When the Ge_Si–V_Si center in beta-Si₃N₄ (P6₃/m, no. 176) (charge -2, on the N site with 3 Si at 1.73 Å, atom: N with 2 Si at 1.62 to 1.63 Å, 1.9 Å from the defect) is calculated with PBEsol ΔSCF on r2SCAN geometries (remark: such values missed their lab check), the N 1s BE shift referenced to the same crystallographic site in the pristine host is -3.40 eV and the N 1s BE shift referenced to the mean over N sites in the pristine host is -3.30 eV.
When an O atom (bonded to 1 In, 1 Ga and 2 Zn at 1.85 to 2.18 Å) in non-crystalline InGaZnO₄ (quenched structure 6, no defects) is calculated with HSE06 on r2SCAN geometries (remark: such values missed their lab check; a learned potential made the glass), the C_Q(¹⁷O) is -2.71 MHz.
We ran DFT-PBEsol on the band of the Ta-O stretch of OH bonded to Ta (mixed with the bend of OH bonded to Ta; the lower in wavenumber of 2 such; one mode per cell) on amorphous Ta₂O₅ with 4.7 OH/nm² (1.3 nm² supercell) (remark: not checked against measurements; one small patch, and a learned potential made the glass; less sure, as it couples to atoms that were held; rough, from few k-points) and found that its IR intensity per cell summed over both in-plane directions is 30 km/mol.
When the reaction Zn-O + H2O → Zn-OH + H-O of one molecule with one Zn-O bond in glassy Zn₂SiO₄ (one Zn–O bond (1.93 Å, chosen for a low saddle-point energy), Zn under attack 4-fold coordinated by O, leaving O shared by 1 Si and 2 Zn at 107° and 117° to the bond) is calculated with transition-state theory on r2SCAN+rVV10 (remark: not checked against measurements; a learned potential made the glass; other bonds change too; may be several orders of magnitude too high; the search is unsure in glasses with a metal; includes the molecule's move from another atom, where it may react more easily; rough, as the saddle's unstable mode wasn't resolved; the attacked bond doesn't fully break; no tunnelling or back reaction), the common logarithm of the rate constant in s⁻¹ at T = 25 °C, given a molecule neighboring the bond is 8.8.